hcp Ta (space group P6₃/mmc) was studied in revTPSS, where its density of states within about 0.2 eV of the Fermi level equals 1.284 states/eV per atom.

N₂TaZr (space group Pmma) (on the lattice of TaNbN2) was studied in WC, where its density of states within about 0.2 eV of the Fermi level equals 0.336 states/eV per atom.